Calculations on SnTa₃S₆ (space group P6₃/mcm) with r2SCAN yield a magnetization M of 0.0 μB/atom.
Calculations on rock-salt YN (space group Fm-3m) with r2SCAN yield a magnetization M of 0.0 μB/atom.